Simulation summary

decomposition of chemisorbed or physisorbed CH3N to surface-bound CH3 and N on Al/Ru-terminated RuAl(110)
functional: harmonic transition-state theory on r2SCAN+rVV10//rev-vdW-DF2
remark: the same calculation in rev-vdW-DF2 missed its lab check on barriers; the slab's lower magnetic state isn't used
log10(kf/s⁻¹) at 200 °C: -3.0
log10(kf/s⁻¹) at 300 °C: -0.2
log10(kf/s⁻¹) at 400 °C: 1.8
log10 of the backward rate constant in site⁻¹ s⁻¹ at 300 °C and unit coverages: -1.7

decomposition of chemisorbed or physisorbed CHC(CH)N to surface-bound CHCCH and N on Co/Si-terminated CoSi2(110)
functional: harmonic transition-state theory on r2SCAN+rVV10//rev-vdW-DF2
remark: the same calculation in rev-vdW-DF2 missed its lab check on barriers; the surface itself rearranges
log10(kf/s⁻¹) at 200 °C: -7.2
log10(kf/s⁻¹) at 300 °C: -3.6
log10(kf/s⁻¹) at 400 °C: -1.1
log10 of the backward rate constant in site⁻¹ s⁻¹ at 300 °C and unit coverages: 8.0

reaction Cu(dmap)* → Cu(CH3N(CH3)CH2C(CH3)O)* + H* on Al/Cu-terminated θ-CuAl2(101), dmap: 1-dimethylamino-2-propoxide
functional: harmonic transition-state theory on r2SCAN+rVV10//rev-vdW-DF2
remark: the same calculation in rev-vdW-DF2 missed its lab check on barriers; the barrier may be too low, as DFT didn't follow the whole path
log10(kf/s⁻¹) at 200 °C: -3.8
log10(kf/s⁻¹) at 300 °C: -0.7
log10(kf/s⁻¹) at 400 °C: 1.5
log10 of the backward rate constant in site⁻¹ s⁻¹ at 300 °C and unit coverages: 5.6

dissociation of adsorbed HCHO into adsorbed HCO and H on Ir(111) at an EtCp precoverage of 1.9 nm⁻², lateral cell area: 1.61 nm²
functional: harmonic transition-state theory on rev-vdW-DF2
remark: this method missed its lab check on clean surfaces' barriers; the saddle is mainly another motion than the bond's breaking
log10(kf/s⁻¹) at 200 °C: 12.2
log10(kf/s⁻¹) at 300 °C: 12.4
log10(kf/s⁻¹) at 400 °C: 12.4
log10 of the backward rate constant in site⁻¹ s⁻¹ at 300 °C and unit coverages: 7.0